A Zr antisite on the Ba site (Zr_Ba) in Ba₄Zr₃O₁₀ [I4/mmm] (crystallographic site 4e, x/a = 0, y/b = 0, z/c = 0.3) was studied in r2SCAN with HSE06 band edges (remark: further charges may be stable), where its trap depth Ec − Et (0/2+) equals 0.11 eV. A B substitutional on Si (B_Si) in zinc blende GeSi [F4̄3m] was studied in HSE, where its trap depth Ec − Et (−/0) equals 1.07 eV. Within r2SCAN with HSE06 band edges, a N vacancy defect (Vac_N) in Hf₃O₃N₂ [Cm] (2a site at (0.82, 0, 0.06)) (remark: further charges may be stable) is found to have a trap depth Ec − Et (−/0) of 0.46 eV. A Ta substitutional on Hf (Ta_Hf) in Ag₂HfF₆ [P6̄2m] was studied in r2SCAN with HSE06 band edges (remark: further charges may be stable), where its trap depth Ec − Et (0/+) equals 0.85 eV. Within r2SCAN with HSE06 band edges, W on Ga's site in ZnInGaO4 [R3m] (remark: further charges may be stable) is found to have a trap depth Ec − Et (2+/3+) of 0.74 eV. A Tb substitutional on Zn (Tb_Zn) in ZnBe₃Te₄ [P4̄3m] was studied in r2SCAN with HSE06 band edges (remark: 4f levels left out), where its trap depth Ec − Et (−/0) equals 0.36 eV. Within r2SCAN with HSE06 band edges, a Ge antisite on the Ga site (Ge_Ga) in alpha-Ga₄GeO₈ [C2/m] (site multiplicity 4, Wyckoff letter i, coordinates 0.46, 0, 0.28) is found to have a trap depth Ec − Et (−/+) of 0.34 eV. A F substitutional on O (F_O) in scheelite-type DyNbO₄ was studied in r2SCAN with HSE06 band edges (remark: further charges may be stable; 4f levels left out), where its trap depth Ec − Et (0/+) equals 1.16 eV. Ti on Zr's site in Pb5ZrTi4O15 [Cmm2] was studied in DD-RSH-CAM, where its trap depth Ec − Et (−/0) equals 0.30 eV. Within r2SCAN with HSE06 band edges, a La substitutional on Ba (La_Ba) in BaAlNbO₅ [C2/c] (remark: further charges may be stable) is found to have a trap depth Ec − Et (0/+) of 0.52 eV. Interstitial O in PbTi2O6 [C2/m] was studied in r2SCAN with HSE06 band edges, where its trap depth Ec − Et (0/+) equals 0.34 eV. A Pm substitutional on Ga (Pm_Ga) in GaAlF₆ [R3̄] was studied in r2SCAN with HSE06 band edges (remark: further charges may be stable; 4f levels left out), where its trap depth Ec − Et (2−/0) equals 0.06 eV.